- rhombohedral TiKSe2 (R3m, No. 160), (11-20) surface plane, 7.5 Å slab: GGA-PBE ionization energy 2.33 eV